formula  symmetry  system  functional  remark  result  measured
WC-type NbN  P-6m2, hexagonal  at 2.5 GPa  MN12-SX  -  calculated band gap 0.00 eV  NbN (δ, cubic, Fm-3m) at ambient pressure: band gap 0 eV (a metal, no gap)
Zr-Pt-Zn compound ZrPt2Zn  Fm-3m, cubic  -  LDA  -  volume 15.9 Å³/atom  -
Sr-In-Sn compound SrInSn  P63mc, hexagonal  in the SrHgSn lattice  HSE06  -  density of states within about 0.2 eV of the Fermi level 0.713 states/eV per atom  -
TiWCoPt  Pmmm  -  vdW-DF3-opt2  -  density of states within about 0.4 eV of the Fermi level 0.882 states/eV per atom  -
Nb-Ru-Ni-Al compound NbRuNiAl  I-4m2, tetragonal  at 6 GPa  r2SCAN  -  density of states within about 0.2 eV of the Fermi level 0.570 states/eV per atom; mean Fermi velocity 2.485 10⁵ m/s  -
Al2BiSbO8  Immm, orthorhombic  -  HSE06  -  volume 10.6 Å³/atom  -
Ga7P3Bi3Sb  R3m  -  PBEsol  -  density of states within about 0.4 eV of the Fermi level 0.141 states/eV per atom  -
Zr-Cu-Ga compound ZrCu2Ga  P63/mmc, hexagonal  -  WC  doubtful: it includes the strain energy of another functional's geometry  energy of formation -0.37 eV/atom  -